Task: estimate the B2GP-PLYP-D3(BJ)//ωB97X-D3(BJ) result for the reaction PbF2(g) + e⁻ → PbF⁻(g) + F(g) (remark: not checked against measurements).
Answer: reaction threshold energy from thermochemistry at 0 K 3.50 eV

Q: What does r²SCAN+rVV10 give for Er-doped polar orthorhombic Hf0.5Zr0.5O2 (Pca2₁) with Er on 6.25% of cation sites and charge-compensating vacancies on 1.56% of O sites (stress-free, one quasi-random Hf15Zr15Er2O63 cell)?
A: The effective coordination number around Er is 6.4, the mean bond distance of Er to its bonded neighbours is 2.248 Å, the effective coordination number around Hf is 6.7, the mean bond distance of Hf to its bonded neighbours is 2.131 Å, the effective coordination number around Zr is 6.6 and the mean bond distance of Zr to its bonded neighbours is 2.142 Å.

Task: estimate the RPBE on r²SCAN+rVV10 geometries result for one K atom on a perfect, vacancy-free 1H-MoSe2 ML sheet (freestanding) (remark: not checked against measurements).
Answer: penetration barrier through the sheet from the landing site 8.17 eV

Task: estimate the RPBE//r²SCAN+rVV10 result for the reaction H* + H* → H2(g) (recombinative desorption) at neighbouring atoms of two dimers in one row (Si-H and Si-H) on otherwise clean Ge(001)-(2×1) with a Si top layer (2.56 nm² cell) (remark: not checked against measurements; a bare dimer is flat rather than buckled in some state; a state with two lone dangling bonds may have a lower, spin-polarized form; includes a rearrangement after desorption).
Answer: product desorption energy -0.49 eV

Task: estimate the LAK result for interstitial H in a stack of amorphous HfO2 between TiN(001) electrodes with 5.2 more O per nm² (3.2 Å inside the electrode from interface 1, 8.6×10¹³ per cm²) (remark: one site in one model).
Answer: Bader effective charge of the H atom (negative = electrons gained) -0.42 e

Q: What does HISS give for missing O atom near the interface of amorphous HfO2 with amorphous InGa3Zn2O8 (0.1 Å into the amorphous HfO2 from interface 2, at a site bonded to 2 Hf + 1 In + 1 Zn) (remark: one site in one model; one charge is only metastable; the defect moves or rebonds away from this site; not converged with the cell's size; a lower structure may be missing; the same calculation in HSE06 missed its lab check)?
A: The +2/+1 CTL referenced to the VBM of amorphous InGa3Zn2O8 is 5.04 eV and the +2/0 CTL referenced to the VBM of amorphous InGa3Zn2O8 is 4.14 eV.

Task: estimate the CCSD(T)//ωB97X-D3(BJ) result for the gas-phase dissociative electron attachment e⁻ + Si(OH)(OMe)2 → Si(OH)(OMe) + OCH3⁻ (remark: not checked against measurements).
Answer: reaction threshold energy from thermochemistry at 0 K 1.31 eV

Task: estimate the r²SCAN+rVV10//rev-vdW-DF2 result for the reaction cyclo[CCH2CCHCHCHCHCH]* → cyclo[CCCH2CCHCHCHCH]* + H* on Si-terminated PtSi(011) (axes b < a < c) (remark: not checked against measurements).
Answer: ΔE of reaction with adsorbates at infinite separation 0.32 eV